DFT results

Compound; Space group; Case; Functional; Remark; Result
GdIn; Pm3̄m; -; r2SCAN; doubtful; "electronic density of states near the Fermi level (within about 0.2 eV) 0.659 states/eV per atom; degree of spin polarisation around E_F 26.70 %"
ordered Al₀.₇₅In₀.₂₅P; Amm2; uniaxial strain ∥ [100]: +2.25%, transverse dimensions constant; PBE; without LO-TO splitting; maximum zone-center phonon frequency (no LO-TO splitting) 414 cm-1